Calculated properties

Q: What does GGA-PBE give for a F-on-H substitution in fluorite-type niobium dihydride (1 in 16)?
A: The density of states within about 0.4 eV of the Fermi level is 0.349 states/eV per atom.

Task: estimate the SevenNet-0 (machine-learned potential) result for a (11-20) slab of LiBaBi (P-6m2, No. 187) (12.1 Å film).
Answer: surface energy 0.48 J/m2

Q: What does GGA-PBE give for ordered Zr0.5Ti0.5Cu (P4/mmm, No. 123)?
A: The energy of formation is -0.10 eV/atom.

Task: estimate the GGA-PBE result for a S-on-P substitution in ordered InAs0.75P0.25 (P-42m, No. 111) (under +1.6% of biaxial strain in the (001) plane, 1 in 4).
Answer: lattice constant a 6.231 Å, lattice constant c 6.072 Å, mean distance from the doped site to its 4 nearest neighbours 2.721 Å and change in volume per atom 0.809 %

Q: What does GGA-PBEsol give for a (11-20) film of AlAs (about 9 Å thick, with P for the outermost As)?
A: The mean distance to the nearest neighbour is 2.480 Å, the height between the outermost atoms is 8.741 Å and the distance from a replaced site to the nearest atom of the rest of the film is 2.482 Å.

Task: estimate the GGA-PBE result for the (001) surface of IrCoSi2 (P21) (9.2 Å film) (remark: doubtful: it includes the strain energy of another functional's geometry).
Answer: surface energy 1.45 J/m2

Task: estimate the PBE+D3(BJ) result for an isolated sheet of 4H-tin disulfide (3 layers).
Answer: mean distance to the nearest neighbour 2.580 Å, height between the outermost atoms 14.67 Å and mean spacing of the layers 5.852 Å

Q: What does HSE06 hybrid DFT give for the (11-20) surface of O3-NaCoO2 (R-3m) (8.7 Å film)?
A: The calculated band gap is 2.55 eV.

Task: estimate the revPBE result for a neutral native C interstitial in 2H-silicon carbide (36-atom cell, C-rich) (remark: doubtful: it includes the strain energy of another functional's geometry).
Answer: defect formation energy 6.88 eV

Q: What does r2SCAN+D3(BJ) give for an isolated sheet of bismuth sulfide (Bi2S3) (R-3m, No. 166) (2 layers)?
A: The cleavage energy is 0.31 J/m2.

Q: What does GGA-PBE give for the (100) surface of WMoN2 (Imm2) (8.6 Å film)?
A: The density of states within about 0.2 eV of the Fermi level is 0.586 states/eV per atom.

Task: estimate the SevenNet-0 (machine-learned potential) result for delta-Al3Ni2.
Answer: volume 13.8 Å³/atom